Computed values

compound	symmetry	system	theory	remark	result	measured
ScB5N6	Amm2, No. 38	-	PBE+D3(BJ)	-	calculated lowest direct bandgap 1.203 eV	-
VZrS2Se2	P-3m1, No. 164	+1.5% biaxial strain in the (0001) plane	PBE+D3(BJ)	-	V/N 20.5 A^3/atom	-
Cd3BN3	P4/mmm, No. 123	+1% uniaxial strain along [100]	DFT (PBEsol)	-	density of states within about 0.2 eV of the Fermi energy 0.081 states/eV per atom; strain energy 0.601 meV atom⁻¹; σ_uniaxial (tensile > 0) 1.475 GPa	-
MgCuO2	P-6m2, No. 187	+1% biaxial strain in the (0001) plane	DFT (r2SCAN)	doubtful: the k-mesh, or the interpolation on it, may be too coarse	strain energy 1.276 meV atom⁻¹	-
rock salt lithium bromide	Fm-3m, No. 225	-	DFT (r2SCAN)	-	B_0 26 GPa	bulk modulus = 23.56 GPa (rocksalt, 298 K, isothermal, from compiled elastic constants)
spinel cadmium indium sulfide	-	-	DFT (PBEsol)	doubtful	static dielectric constant ε_0 13.5	static permittivity = 17
ZrGe2N4	R3m, No. 160	-	PET-MAD-S 1.6 (machine-learned potential)	-	arithmetic mean of the Voigt and Reuss shear moduli 85.69 GPa; modulus of elasticity (Hill average) 224.8 GPa; C11 335.4 GPa; C12 159.6 GPa; C13 128.9 GPa; C33 294.5 GPa	-
Mo3ReS8	P-6m2	+1% uniaxial strain along [11-20]	GFN1-xTB (tight binding)	-	density of states within about 0.4 eV of the Fermi energy 0.201 states/eV per atom; strain energy 0.587 meV atom⁻¹; σ_uniaxial (tensile > 0) 1.067 GPa	-
BaAg2TiSe4	I222	-	DFT (PBEsol)	-	V/N 26.0 A^3/atom	-
CuAu-ordered Al0.5In0.5As	-	-1.2% biaxial strain in the (001) plane	DFT (PBEsol)	-	a-axis length 4.108 Å; c-axis length 5.951 Å; crystallographic density D_x 4.822 g/cm³; mean NN distance 2.503 Å; shortest As–neighbor distance in the first coordination shell 2.467 Å; longest center-to-vertex distance in the As coordination polyhedron 2.609 Å	-
Mg2Pd3O8	P63mc	+3.38% shear strain between [1-100] and [0001]	r2SCAN+rVV10	doubtful: the k-points may have missed a band edge, or a crossing of bands	harmonic mean of the directional hole effective masses 4.218 m₀	-
TaMoSn2S8	Pmm2, No. 25	+1% biaxial strain in the (010) plane, other dimensions held	r2SCAN+D3(BJ)	-	mean NN distance 2.478 Å; shortest Ta–neighbor distance in the first coordination shell 2.469 Å; longest center-to-vertex distance in the Ta coordination polyhedron 2.481 Å	-